BaLaSbTe (R3m, rhombohedral), (11-20) surface plane by r2SCAN → surface energy per unit area 0.72 J/m^2
Y2Ge3 (Immm) by r2SCAN → bulk elastic modulus 80 GPa
Li2HgTe2 (Fdd2) by r2SCAN+rVV10 → bulk elastic modulus 28 GPa
CsSrH3 (Pm-3m, cubic) by r2SCAN+rVV10 → net magnetization 0.00 μ_B/atom
Ta4CoSi (P4/mbm) by r2SCAN → V/N 15.7 Å³ per atom
cubic ruthenium ditelluride, (210) surface plane by r2SCAN → surface energy per unit area 1.16 J/m^2
LuB3O6 (Cc, monoclinic) by HSE06 → calculated electronic band gap 6.98 eV
Mg24Bi8N7 (Pm-3m, cubic) by r2SCAN → formation energy -0.57 eV per atom
In2GaAlP4 (I-42m, tetragonal), (211) surface plane by r2SCAN → surface energy per unit area 0.97 J/m^2
PON (I-43m) by r2SCAN → calculated minimum direct band gap 6.43 eV
CsSbTe (P2_1/m, monoclinic), (11-1) surface plane by PBEsol → surface energy per unit area 0.19 J/m^2
TiNb2 (P-3m1, trigonal) by r2SCAN+rVV10 → formation energy 0.02 eV per atom
γ-dinickel orthosilicate by r2SCAN+U+rVV10 → modulus of rigidity (G) 111 GPa, elastic modulus 287 GPa; vs measured: shear modulus 106 GPa (spinel, single crystal, 298 K)
BiScO4 (Cmmm) by r2SCAN+rVV10 → bulk elastic modulus 171 GPa
AuAlSi2As4 (I-4), temperature: 600, bands: hse06, carriers: electrons, doping: 19 by strained cells' levels (r2SCAN, without spin-orbit coupling) → deformation potential constant E_1 for electrons 7.0 eV
Cd2AuGaTe4 (I-42m, tetragonal) by r2SCAN+rVV10 → V/N 32.0 Å³ per atom